Computed values

potassium magnesium iron fluoride KMgFeF₆ (Imma, no. 74) | PBE+U | maximum spin magnetic moment on a single atom 4.430 μ_B
sodium barium manganese oxide Na₂BaMn₆O₁₄ (C2, no. 5) | r2SCAN | maximum spin magnetic moment on a single atom 3.650 μ_B
Sr2RuSnO6 (P4/mmm) | HSE06 | maximum spin magnetic moment on a single atom 1.477 μ_B
Cu4Sn2SiGeO12 (R3) | r2SCAN+rVV10 | maximum spin magnetic moment on a single atom 0.729 μ_B
cesium titanium trichloride (P6₃/mmc, no. 194), -1.5% biaxial strain in the (0001) plane | RPBE (remark: doubtful) | maximum spin magnetic moment on a single atom 0.830 μ_B
CaFeNbO₆Sr (F4̄3m, no. 216) | PBE | maximum spin magnetic moment on a single atom 2.446 μ_B
LaFe9Ge4 (I4/mcm) | PBE | maximum spin magnetic moment on a single atom 2.130 μ_B
manganese bismuth telluride MnBi₂Te₄, ultrathin sheet, +1% biaxial strain in its plane | RPBE | maximum spin magnetic moment on a single atom 4.152 μ_B
vanadium tungsten oxide VWO₅ (Pmn2₁, no. 31), spins ferromagnetic | r2SCAN | maximum spin magnetic moment on a single atom 0.889 μ_B
CuH₁₂N₂O₆Sn (P1̄, no. 2), +1.5% biaxial strain in the (100) plane | PBEsol+D3(BJ) | maximum spin magnetic moment on a single atom 0.593 μ_B
strontium calcium vanadium oxide SrCa₂V₂O₇ (Cmcm, no. 63) | PBE+U | maximum spin magnetic moment on a single atom 0.970 μ_B
potassium cobalt zirconium fluoride K₂Co₃ZrF₁₂ (R3̄m, no. 166) | r2SCAN | maximum spin magnetic moment on a single atom 2.760 μ_B